Simulation summary

Compound	Symmetry	Functional	Result
ordered CaAuIn0.5Al1.5	Cm	r²SCAN	plasma frequency 4.24 eV; rms Fermi velocity 7.08 ×10⁵ m/s; resistivity times mean free path 21.2 ×10⁻¹⁶ Ω m²; lowest plasma frequency 3.45 eV; highest plasma frequency 5.17 eV; resistivity times mean free path along best axis 14.9 ×10⁻¹⁶ Ω m²
BaRh4Bi12	Im-3	r2SCAN+rVV10	elastic constant (C11) 152 GPa; elastic constant (C12) 44.4 GPa; elastic constant (C44) 28.5 GPa
CaNiCuGa	R3m	r²SCAN	width of hyperbolic range 0.18 eV; mean interband ε2 from 800 to 2500 nm 10
CsNpRuS3	P2_1/m	r2SCAN+rVV10	formation energy -1.34 eV/atom
Rb2Cd3(SO4)3(OH)2·2H2O	Cmc2_1	r2SCAN shifted to the HSE06 gap	refractive index at 589 nm (along a) 1.62; refractive index at 589 nm (along b) 1.60; refractive index at 589 nm (along c) 1.61
VCo2Ni	P4/mmm	r²SCAN	colour CIELAB (L*) 86; colour CIELAB (a*) 1; colour CIELAB (b*) 0.00; colour CIELAB (C*) 1
TlRhVCl6	P312	r2SCAN+U+rVV10 shifted to the HSE06 gap	refractive index at 589 nm (across c) 2.08; refractive index at 589 nm (along c) 1.82
Nb3Mo4	R-3	r²SCAN	interband ε2 (3 eV) 20; interband ε2 (5 eV) 21